Compound & Symmetry & Case & Method & Remark & Result \\
\hline
Pd$_{2}$AuIn intermetallic & P4/mmm, no. 123 & - & HSE12s & - & electronic density of states near the Fermi level (within about 0.2 eV) 0.172 states/eV per atom; Fermi-surface average of v$_{F}$ 7.130 10⁵ m/s \\
Mo$_{2}$Si$_{2}$C & P6$_{3}$/mmc, no. 194 & - & DFT-r2SCAN & - & E$_{form}$ -0.05 eV/atom \\
ScAlB$_{2}$N$_{4}$ & Pm, no. 6 & - & MS-PBEl & - & harmonic mean of the directional hole effective masses 1.328 m0 \\
VCu$_{3}$ intermetallic & Pm$\bar{3}$m, no. 221 & in the VIr$_{3}$ lattice & DFT-HSE06 & - & net magnetic moment μ 0.97 μ_B/atom \\
TiReS$_{2}$Te$_{2}$ & P3m1, no. 156 & - & HISS & - & electronic density of states near the Fermi level (within about 0.2 eV) 0.397 states/eV per atom \\
IrPdCuGa intermetallic & F$\bar{4}$3m, no. 216 & -2% isotropic strain within the (001) plane & DFT-PBEsol & without LO-TO splitting & maximum zone-center phonon frequency (no LO-TO splitting) 226 cm^-1 \\
Sc$_{2}$AlN$_{3}$ (scandium aluminum nitride) & P$\bar{3}$m1, no. 164 & - & DFT-r2SCAN & - & B$_{0}$ 228 GPa \\
ZrGe (zirconium monogermanide) & Cmcm, no. 63 & +3% isotropic strain within the (001) plane & DFT (LDA) & - & average volume per atom 18.6 Å³/atom \\